Simulation summary

* Mg3WO6 (space group R-3): r2SCAN+U ion-clamped dielectric constant 3.75, lowest optical phonon frequency at Γ 101 cm^-1, highest Γ-point phonon frequency including LO–TO splitting 862 cm^-1, lowest IR-active phonon frequency 101 cm^-1, birefringence in the static limit 0.826
* CaMo₆S₈ (space group R3̄): r2SCAN+rVV10 average volume per atom 18.3 Å³/atom